Calculated properties

HSE06//r2SCAN+rVV10 gives a rearranged form of bare monoclinic ZrO2(001), after replacing 0.9 O per nm² by S (surface area of 1.07 nm² per cell) an Ev of the slab's upper half relative to E_vac of -7.56 eV and a lowest unoccupied state in the upper half of the slab, referenced to the vacuum level of -3.35 eV.
HSE06//r2SCAN+rVV10 gives a rearranged form of α-cristobalite SiO2(101) with NH2, after adsorbing 1.2 HCl per nm² (1.63 nm² cell) (remark: the surface is metastable, as it has a lower form) an Ev of the slab's upper half relative to E_vac of -6.50 eV and a lowest unoccupied state in the upper half of the slab, referenced to the vacuum level of -1.19 eV.
r2SCAN+rVV10 gives 1.5 nm⁻² HCl adsorbed on β-Si3N4(10-10) with 4.5 nm⁻² NH2 and 4.5 nm⁻² NH (surface area of 1.32 nm² per cell) an Ev of the slab's upper half relative to E_vac of -5.37 eV and a lowest unoccupied state in the upper half of the slab, referenced to the vacuum level of -1.39 eV.
HSE06//r2SCAN+rVV10 predicts that GaN(10-10) with a 1:1 F:Ga and 1:1 H:N top-layer termination, after HF adsorption of 4.1 nm⁻² (surface area of 0.99 nm² per cell) (remark: a rebuilt layer, which a real surface needn't reach) has an Ev of the slab's upper half relative to E_vac of -8.52 eV and a lowest unoccupied state in the upper half of the slab, referenced to the vacuum level of -4.93 eV.
HSE06//r2SCAN+rVV10 gives bare tetragonal SrTiO3(001), TiO2-ended (1.21 nm² cell) an Ev of the slab's upper half relative to E_vac of -6.16 eV and a lowest unoccupied state in the upper half of the slab, referenced to the vacuum level of -3.30 eV.